Q: What does r²SCAN give for the Nb$_{3}$N(100) surface (Pnma, #62) (13.7 Å thin film)?
A: The mean nearest-neighbor separation is 2.136 Å, the film thickness (nucleus to nucleus) is 12.39 Å and the smallest interatomic separation is 2.096 Å.

Task: estimate the PBEsol result for the ordered La$_{2}$Br$_{2.5}$Cl$_{0.5}$(010) surface (C2/m, #12) (4.0 Å thin film).
Answer: electron affinity χ 2.35 eV